When an added Mg atom (bonded to 5 O at 1.95 to 2.17 Å; 2.3 Å into the amorphous InGaZn4O7 from the interface) at Mg on Zn's site with added H (charge +1; 2.2 Å into the amorphous InGaZn4O7 from the interface) in a stack of amorphous Al2O3 on amorphous InGaZn4O7 is calculated with HSE (remark: one small model of the interface), the ground-state IAO charge of Mg is 1.62 e.